alpha-aluminium oxide, C-for-Al substitution adjacent to a Hf-for-Al substitution (C_Al–Hf_Al); DFT-HSE06 (remark: C_Al–Hf_Al(0) has rearranged away from the named sites; C_Al–Hf_Al(-2) has rearranged away from the named sites); charge-state transition level (0/-2) referenced to the VBM 5.87 eV; charge-state transition level (0/-2) under the CBM 2.24 eV